Within r2SCAN molecular dynamics, the recoil ejection of HfBr from the surface of hydroxylated monoclinic HfO2(001), with 7.6 bridging OH per nm², then modified (OH replaced by Br: 5.7 per nm²) (kick along the outward normal to the group HfBr as a whole with ligands that it shared with its neighbours, which has 4 Hf-O, 1 Hf-Br and 1 Br-Hf bonds to the surface and whose Hf lies 2.67 Å below the highest atom, 1.06 nm² cell at 0 K, one trajectory after a recoil of 15.82 eV, the departing fragment being the kicked atoms with any ligands that hung on them, less any that have broken away) (remark: may be off, as the trajectory didn't conserve energy well) is found to have a Δz of the departing fragment at 167.8 fs of 3.51 Å, a Δz of the departing fragment at 214.3 fs of 4.01 Å, a Δz of the departing fragment at 274.3 fs of 4.51 Å, a Δz of the departing fragment at 332.8 fs of 5.01 Å, a Δz of the departing fragment at 424.3 fs of 5.51 Å and a Δz of the departing fragment at 487.3 fs of 6.01 Å.